| formula | symmetry | case | functional | remark | result |
|---|---|---|---|---|---|
| BaGe₇P₁₂ | R3̄, #148 | conduction-band electrons | r2SCAN + spin-orbit coupling | The undoped crystal's own electrons and holes change the coefficient by 10 μV/K or more up to 10¹⁸ per cm³ at 900 K, and the second set's often at heavier doping and lower temperature too. Those values hang on the gap, and on giving electrons and holes the same relaxation time. r2SCAN usually makes a gap too narrow. HSE06 gives these bands a gap of 1.62 eV | Seebeck coefficient at 900 K (doping 1e+18 per cm³) -698 μV/K; Seebeck coefficient at 900 K (doping 1e+19 per cm³) -543 μV/K; Seebeck coefficient at 900 K (doping 1e+20 per cm³) -345 μV/K; Seebeck coefficient at 900 K (doping 1e+21 per cm³) -147 μV/K |
| Zn2AlCr3Se8 | R-3m | at 300 K | r²SCAN | - | cubic forces at classical thermal displacements percent of harmonic 17; four phonon percent of heat carrying phonons scattering 5; tunnelling percent of conductivity 2 |